Crystal	Space group	System	Method	Result
cubic Y3SrTe4	Pm-3m, #221	-	r²SCAN, from the optical spectrum	plasma energy of the free electrons 4.86 eV
TlInSeS	R3m	temperature: 300, bands: hse06, carriers: electrons, doping: 19	phonons at Γ and the response to a field (r²SCAN+rVV10)	static permittivity, as AMSET was given it 34.8; polar phonon's effective energy 22 meV
Na2Mg3F8	C2/m	-	r²SCAN+rVV10	volume 12 Å³/atom
rhombohedral LiNaBrCl	R3m, #160	temperature: 300	Boltzmann equation in PET-MAD, on a structure that the potential relaxed and DFT didn't	mean width of the phonons, as a share of their frequency, at 300 K by the Boltzmann equation in a learned potential 18.85 %